Calculated properties

| formula | symmetry | system | method | specific surface energy [J m⁻²] |
|---|---|---|---|---|
| Ir3RhCo4 | R3m | (11-20) surface, 6.6 Å film | PET-OMat-S (machine-learned potential) | 2.40 |